MgInTe2 (R-3m) | r2SCAN+rVV10 | mean Bader charge (Mg) 1.60 e | mean Bader charge (In) 0.74 e | mean Bader charge (Te) -1.17 e